Rh0.267Al0.733P [F-43m], statistically disordered mixed crystal
functional: DFT (r2SCAN)
mean nearest neighbour distances (Al–P): 2.37 Å
mean nearest neighbour distances (Rh–P): 2.28 Å

Cd0.133Ge0.867Te [R3m], statistically disordered mixed crystal
functional: r2SCAN+rVV10
remark: The semilocal gap was 0.05 eV narrower at other k-points than at the end members' valleys, so the gap is too wide by about that
mean nearest neighbour distances (Ge–Te): 3.02 Å
mean nearest neighbour distances (Cd–Te): 3.05 Å

Mn0.75Nb0.25Rh [Pm-3m], statistically disordered mixed crystal
functional: DFT (r2SCAN)
mean nearest neighbour distances (Nb–Rh): 2.65 Å
mean nearest neighbour distances (Mn–Rh): 2.68 Å

Ga0.75In0.25N [P63mc], statistically disordered mixed crystal
functional: DFT (r2SCAN)
mean nearest neighbour distances (In–N): 2.13 Å
mean nearest neighbour distances (Ga–N): 1.96 Å

GdGa0.375Sc0.625O3 [Pnma], random alloy
functional: DFT (r2SCAN)
mean nearest neighbour distances (Ga–O): 2.01 Å
mean nearest neighbour distances (Sc–O): 2.09 Å

RhMg0.267Ga0.733 [Pm-3m], statistically disordered mixed crystal
functional: DFT (r2SCAN)
mean nearest neighbour distances (Rh–Ga): 2.60 Å
mean nearest neighbour distances (Rh–Mg): 2.65 Å

Mg0.257Cd0.743Se [F-43m], statistically disordered mixed crystal
functional: r2SCAN+rVV10
mean nearest neighbour distances (Cd–Se): 2.64 Å
mean nearest neighbour distances (Mg–Se): 2.57 Å

Gd0.25Y1.75Ti2O7 [Fd-3m], random alloy
functional: DFT (r2SCAN)
mean nearest neighbour distances (Gd–O): 2.43 Å
mean nearest neighbour distances (Y–O): 2.41 Å

Rh0.5Co1.5Si [Pnma], statistically disordered mixed crystal
functional: DFT (r2SCAN)
mean nearest neighbour distances (Co–Co): 2.62 Å
mean nearest neighbour distances (Co–Rh): 2.67 Å
mean nearest neighbour distances (Co–Si): 2.44 Å
mean nearest neighbour distances (Rh–Rh): 2.72 Å
mean nearest neighbour distances (Rh–Si): 2.49 Å

CaRu0.5Sn0.5O3 [Pnma], statistically disordered mixed crystal
functional: DFT (r2SCAN)
mean nearest neighbour distances (Sn–O): 2.05 Å
mean nearest neighbour distances (Ru–O): 2.01 Å

Ni2Ge0.75Fe0.25O4 [Fd-3m], statistically disordered mixed crystal
functional: r2SCAN+U
mean nearest neighbour distances (Ge–O): 1.78 Å
mean nearest neighbour distances (Fe–O): 1.91 Å

Sr2Cr0.25Al0.75TaO6 [Fm-3m], statistically disordered mixed crystal
functional: r2SCAN+U
mean nearest neighbour distances (Cr–O): 1.96 Å
mean nearest neighbour distances (Al–O): 1.92 Å